* Zn3MgS4 (P3m1): r²SCAN+D3(BJ)-ATM static permittivity 7.9
* RbBr (Pm-3m), -2% isotropic strain within the (001) plane: PBEsol+D3(BJ) static permittivity 6.2 [measured: unstrained RbBr (Fm-3m): static permittivity 5 (at 2 MHz)]
* chalcopyrite-type ZnGeP2, uniaxial ε_[001] = +1.5%, ε⊥ = 0: DFT (PBEsol) static permittivity 14.1 [measured: unstrained ZnGeP2 (chalcopyrite, I-42d): static permittivity 11.48]
* LiNa3I4 (P-43m): PW91 static permittivity 4.6
* SnZn4SiO8 (F-43m): DFT (PBE) (remark: doubtful) static permittivity 16.5
* TaScPb2O6 (Amm2): DFT (PBEsol) static permittivity 52.4 [measured: PbSc0.5Ta0.5O3 (alloy): static permittivity 2000 (ceramic, 313 K, at 1 kHz, under 4 V/um bias)]
* ScInN2 (P-4m2), +0.5% isotropic strain within the (001) plane: DFT (PBEsol) static permittivity 12.4
* Al2GaP3 (P3m1), -1.6% isotropic strain within the (0001) plane: DFT-LDA static permittivity 11.0
* Zr3Si3N8 (R-3m), keeping the Zr3Ge3N8 lattice: DFT (PBEsol) static permittivity 45.2
* ZnMgO2 (P3m1), biaxially strained by +3% in the (0001) plane, cell otherwise fixed: DFT (PBE) static permittivity 9.0
* hexagonal La2O3 (P-3m1): DFT (PBEsol) static permittivity 26.2 [measured: static permittivity 30 (hexagonal)]
* SnWO5 (Pmc21), +2% uniaxial strain along [001]: DFT (r2SCAN) static permittivity 8.0